At the HSE06 on r2SCAN geometries level, hafnium-doped GeO₂ in the rutile (P42/mnm) structure (Hf on 4.17% of Ge sites, 1.5×10²¹ Hf atoms per cm³) (regularly spaced neutral dopants, constrained to the pristine r2SCAN cell, no SO coupling) (remark: not checked against measurements) shows a band velocity relative to the undoped band's (corrected for the array's band folding, conduction band, at the level that one electron per dopant would reach) of 0.94, a spectral weight kept by the unfolded band (conduction band, at the level that one electron per dopant would reach) of 95 %, a share of the band on Hf (conduction band, at the level that one electron per dopant would reach) of 0.7 % and a share of the band on the replaced atom before doping (conduction band, at the level that one electron per dopant would reach) of 2.4 %. At the TASK on r2SCAN geometries level, BP (F-43m) with Be on 6.25% of the B sites (2.7×10²¹ cm⁻³) (periodic array of neutral dopants, at the undoped r2SCAN lattice, no spin-orbit coupling) (remark: not checked against measurements) shows a band velocity relative to the undoped band's (corrected for the array's band folding, at the Fermi surface) of 0.98, a spectral weight kept by the unfolded band (at the Fermi surface) of 83 %, a share of the band on Be (at the Fermi surface) of 5.4 % and a share of the band on the replaced atom before doping (at the Fermi surface) of 2.6 %. At the r2SCAN level, cubic BN (F-43m) with Ge on 1.56% of the N sites (1.3×10²¹ cm⁻³) (periodic array of neutral dopants, at the undoped r2SCAN lattice, site symmetry 3m, no spin-orbit coupling) (remark: not checked against measurements; another form is close in energy, and other methods may prefer it) shows a band velocity relative to the undoped band's (corrected for the array's band folding, valence band, at the level that one hole per dopant would reach) of 0.85, a spectral weight kept by the unfolded band (valence band, at the level that one hole per dopant would reach) of 83 %, a share of the band on Ge (valence band, at the level that one hole per dopant would reach) of 1.1 % and a share of the band on the replaced atom before doping (valence band, at the level that one hole per dopant would reach) of 1.3 %. According to HSE06 on r2SCAN geometries, ZnSe:Al (F-43m, N_Al = 6.9×10²⁰ cm⁻³, 3.12% of Zn sites) (regularly spaced neutral dopants, constrained to the pristine r2SCAN cell, no SO coupling) (remark: not checked against measurements) has a band velocity relative to the undoped band's (corrected for the array's band folding, at the Fermi surface) of 1, a spectral weight kept by the unfolded band (at the Fermi surface) of 97 %, a share of the band on Al (at the Fermi surface) of 3.0 % and a share of the band on the replaced atom before doping (at the Fermi surface) of 1.4 %. According to LAK on r2SCAN geometries, AlSb:Zn (F-43m, [Zn] = 1.1×10²¹ cm⁻³, 6.25% of the Al sublattice) (non-SOC calculation, ordered array of charge-neutral dopants, undoped r2SCAN+rVV10 cell parameters) (remark: not checked against measurements) has a band velocity relative to the undoped band's (corrected for the array's band folding, at the Fermi surface) of 1.01, a spectral weight kept by the unfolded band (at the Fermi surface) of 83 %, a share of the band on Zn (at the Fermi surface) of 3.9 % and a share of the band on the replaced atom before doping (at the Fermi surface) of 1.0 %. According to LAK on r2SCAN geometries, Si₃Ge (space group P-4m2) in which Tl replaces 2.08% of the Si atoms (7.5×10²⁰ cm⁻³) (chemically ordered alloy, neutral supercell dopants, site coordinated by 2 Si + 2 Ge, host r2SCAN lattice constants, mm2 site symmetry, SOC neglected) (remark: not checked against measurements; another form is close in energy, and other methods may prefer it; the band is ill-defined at some k-points; the mass is rough, as the band is strongly mixed) has a band velocity relative to the undoped band's (corrected for the array's band folding, at the Fermi surface) of 0.94. According to LAK on r2SCAN+rVV10 geometries, 2H-MoS2 (P63/mmc) with Se on 2.08% of the S sites (7.7×10²⁰ cm⁻³) (bulk layered crystal, periodic array of neutral dopants, at the undoped r2SCAN+rVV10 lattice, no spin-orbit coupling) (remark: not checked against measurements) has a band velocity relative to the undoped band's (corrected for the array's band folding, conduction band, at the level that one electron per dopant would reach) of 1.03, a spectral weight kept by the unfolded band (conduction band, at the level that one electron per dopant would reach) of 99 %, a share of the band on Se (conduction band, at the level that one electron per dopant would reach) of 0.7 % and a share of the band on the replaced atom before doping (conduction band, at the level that one electron per dopant would reach) of 0.6 %. At the LAK on r2SCAN geometries level, α-phase Ga₂O₃ (space group R-3c) with 3.12% of the Ga atoms replaced by Ti (1.3×10²¹ cm⁻³) (dopants neutral and periodically arranged, cell fixed at undoped r2SCAN, Wyckoff site symmetry 1, no SOC) (remark: not checked against measurements; another form is close in energy, and other methods may prefer it) shows a band velocity relative to the undoped band's (corrected for the array's band folding, conduction band, at the level that one electron per dopant would reach) of 0.96, a spectral weight kept by the unfolded band (conduction band, at the level that one electron per dopant would reach) of 90 %, a share of the band on Ti (conduction band, at the level that one electron per dopant would reach) of 4.5 % and a share of the band on the replaced atom before doping (conduction band, at the level that one electron per dopant would reach) of 1.7 %. At the TASK on r2SCAN geometries level, Hf-doped MgZnO₂ (Pmc2₁) with 3.12% of the Mg sites replaced by Hf (6.6×10²⁰ cm⁻³) (ordered-alloy model without spin-orbit coupling, periodic arrangement of neutral dopant atoms, undoped bulk r2SCAN cell dimensions) (remark: not checked against measurements) shows a band velocity relative to the undoped band's (corrected for the array's band folding, at the Fermi surface) of 1.01, a spectral weight kept by the unfolded band (at the Fermi surface) of 94 %, a share of the band on Hf (at the Fermi surface) of 1.0 % and a share of the band on the replaced atom before doping (at the Fermi surface) of 0.2 %. According to r2SCAN, GaAs:Ca (F-43m, [Ca] = 1.4×10²¹ cm⁻³, 6.25% of the Ga sublattice) (regularly spaced neutral dopants, constrained to the pristine r2SCAN cell, no SO coupling) (remark: not checked against measurements; the mass is rough, as the band is strongly mixed) has a band velocity relative to the undoped band's (corrected for the array's band folding, at the Fermi surface) of 0.62. According to TASK on r2SCAN geometries, AlN (hexagonal, P63mc) with 2.78% Tl occupancy on the Al site (1.3×10²¹ cm⁻³) (regularly spaced neutral dopants, constrained to the pristine r2SCAN cell, no SO coupling) (remark: not checked against measurements) has a band velocity relative to the undoped band's (corrected for the array's band folding, conduction band, at the level that one electron per dopant would reach) of 0.93, a spectral weight kept by the unfolded band (conduction band, at the level that one electron per dopant would reach) of 85 %, a share of the band on Tl (conduction band, at the level that one electron per dopant would reach) of 6.2 % and a share of the band on the replaced atom before doping (conduction band, at the level that one electron per dopant would reach) of 1.8 %. According to HSE06 on r2SCAN geometries, BAs:S (F-43m, [S] = 1.1×10²¹ cm⁻³, 3.12% of the As sublattice) (regularly spaced neutral dopants, constrained to the pristine r2SCAN cell, no SO coupling) (remark: not checked against measurements) has a band velocity relative to the undoped band's (corrected for the array's band folding, at the Fermi surface) of 0.95, a spectral weight kept by the unfolded band (at the Fermi surface) of 86 %, a share of the band on S (at the Fermi surface) of 7.2 % and a share of the band on the replaced atom before doping (at the Fermi surface) of 1.7 %. According to HSE06 on r2SCAN+rVV10 geometries, 2H-MoTe2 (P63/mmc) with S on 2.08% of the Te sites (5.4×10²⁰ cm⁻³) (bulk layered crystal, periodic array of neutral dopants, at the undoped r2SCAN+rVV10 lattice, no spin-orbit coupling) (remark: not checked against measurements) has a band velocity relative to the undoped band's (corrected for the array's band folding, conduction band, at the level that one electron per dopant would reach) of 0.98, a spectral weight kept by the unfolded band (conduction band, at the level that one electron per dopant would reach) of 93 %, a share of the band on S (conduction band, at the level that one electron per dopant would reach) of 0.3 % and a share of the band on the replaced atom before doping (conduction band, at the level that one electron per dopant would reach) of 0.5 %. According to r2SCAN, InGaZnO4 (R3m) with Sb on 4% of the Zn sites (4.9×10²⁰ cm⁻³) (crystal with Ga and Zn in separate layers, periodic array of neutral dopants, at the undoped r2SCAN lattice, site symmetry m, no spin-orbit coupling) (remark: not checked against measurements) has a band velocity relative to the undoped band's (corrected for the array's band folding, at the Fermi surface) of 0.89, a spectral weight kept by the unfolded band (at the Fermi surface) of 89 %, a share of the band on Sb (at the Fermi surface) of 2.2 % and a share of the band on the replaced atom before doping (at the Fermi surface) of 0.3 %. According to TASK on r2SCAN geometries, β-Ga2O3 (C2/m) with As on 4.17% of the Ga sites (1.6×10²¹ cm⁻³) (periodic array of neutral dopants, site beside 6 O, at the undoped r2SCAN lattice, site symmetry m, no spin-orbit coupling) (remark: not checked against measurements; another form is close in energy, and other methods may prefer it) has a band velocity relative to the undoped band's (corrected for the array's band folding, conduction band, at the level that one electron per dopant would reach) of 0.95, a spectral weight kept by the unfolded band (conduction band, at the level that one electron per dopant would reach) of 89 %, a share of the band on As (conduction band, at the level that one electron per dopant would reach) of 1.8 % and a share of the band on the replaced atom before doping (conduction band, at the level that one electron per dopant would reach) of 2.1 %.